Calculated properties

[r²SCAN] ordered Zr0.25Ti0.75MnFe [#115], (113) surface: γ_surf = 2.36 J/m2
[r²SCAN] Mg2NiTi5N8 [#166]: shear elastic modulus = 169 GPa, Young's modulus E = 411 GPa
[r²SCAN] MgBeMo2N4 [#160]: volume per atom = 9.3 Å³/atom
[DD-r2SCANH with spin-orbit coupling] BaHf(BO3)2 [#167]: bandgap difference (lowest direct − fundamental, DD-r2SCANH) = 0.00 eV